Sb2Si3O9 (space group P63/m) / HSE06 hybrid DFT / formation energy -2.3 eV/atom
Ba$_3$Ta$_4$O$_{12}$ (space group P4/mmm) / r2SCAN meta-GGA / formation energy -3.2 eV/atom
BiO(NO3) (space group Aem2) / r2SCAN+rVV10 / formation energy -0.8 eV/atom
Ni$_7$Cu$_3$ (space group C2/m) / r2SCAN meta-GGA / formation energy 0.1 eV/atom
CaMg$_8$Hg$_{15}$Cd$_8$S$_{32}$ (space group I$\bar{4}$) / HSEsol / formation energy -0.8 eV/atom
BaCu$_3$Se$_3$ (space group C2/m) / r2SCAN+rVV10 / formation energy -0.8 eV/atom
CsAg$_2$BiS$_3$ (space group P2$_1$/c) / r2SCAN+rVV10 / formation energy -0.6 eV/atom
rhombohedral BiAlO$_3$ / r2SCAN+rVV10 / formation energy -2.3 eV/atom
Fe$_4$Co$_8$Ga$_3$Si (space group Pm$\bar{3}$m) / r2SCAN meta-GGA / formation energy -0.3 eV/atom
CeNb2N4 (space group Cmcm) / r2SCAN meta-GGA / formation energy -1.4 eV/atom
K2Na2NbW3O12 (space group Pmm2) / r2SCAN meta-GGA / formation energy -2.4 eV/atom
magnesium nitride chloride (Mg$_2$NCl) (space group R$\bar{3}$m) / HSE06 hybrid DFT / formation energy -1.2 eV/atom
Ba$_3$In$_3$Al$_2$ (space group Cmcm) / r2SCAN meta-GGA / formation energy -0.5 eV/atom
CdZn4Se5 (space group I-4) / r2SCAN meta-GGA / formation energy -0.8 eV/atom
Cd2ZnS3 (space group Imm2) / HSE06+D3 / formation energy -0.8 eV/atom
Ni$_7$MoO$_{16}$ (space group P$\bar{1}$) / r2SCAN+U+rVV10 / formation energy -0.8 eV/atom
Ba3AuIn (space group Fmmm) / r2SCAN meta-GGA / formation energy -0.6 eV/atom
La$_3$BiO$_6$ (space group R$\bar{3}$), spin-unpolarized / r2SCANh / formation energy -3.1 eV/atom
orthorhombic praseodymium gallate / r2SCAN+rVV10 / formation energy -3.0 eV/atom
Cu2C3Se3 (space group P-1) / r2SCAN meta-GGA / formation energy 0.2 eV/atom
alpha-zinc diphosphide / r2SCAN meta-GGA / formation energy -0.3 eV/atom [observed: formation enthalpy = -101.7 kJ/mol (tetragonal, 298 K)]
zinc orthostannate (Zn$_2$SnO$_4$) (space group P4$_1$22) / r2SCAN meta-GGA / formation energy -1.7 eV/atom
MgGa$_2$SiN$_4$ (space group I$\bar{4}$2m) / r2SCAN meta-GGA / formation energy -1.0 eV/atom
SrGdCuSe$_3$ (space group Pnma) / r2SCAN+rVV10 / formation energy -1.8 eV/atom
MoBe$_8$Sn$_4$Si$_3$As$_{16}$ (space group I$\bar{4}$) / HSEsol / formation energy -0.2 eV/atom
Fe$_7$Al (space group P4/mmm) / r2SCAN meta-GGA / formation energy 0.0 eV/atom
Na$_3$Fe$_5$O$_9$ (space group C2/c) / r2SCAN+U+rVV10 / formation energy -1.7 eV/atom
MnCo$_7$ (space group Im$\bar{3}$m) / r2SCAN meta-GGA / formation energy -0.1 eV/atom
LaNiCuSi$_2$ (space group I$\bar{4}$m2) / r2SCAN meta-GGA / formation energy -0.7 eV/atom
Zr5Co4Ni (space group P4/mmm) / r2SCAN meta-GGA / formation energy -0.3 eV/atom
PdAu$_6$ (space group R$\bar{3}$m) / r2SCAN meta-GGA / formation energy 0.0 eV/atom
NiPdTe (space group P2$_1$/m) / r2SCAN meta-GGA / formation energy -0.2 eV/atom